Simulation summary

bare Ir(111), surface Ir atom (bonded to 9 Ir, and to N of the adsorbate; 0.1 Å above the adsorbate-free surface's top heavy atom; one of 3 alike) beside intact adsorbed W(NtBu)2(NMe2)2, coverage 0.63 per nm² by r2SCAN+rVV10 → shortest bond length Ir-Ir 2.71 Å, longest bond length Ir-Ir 2.83 Å, bond length Ir-N (to the adsorbate) 2.13 Å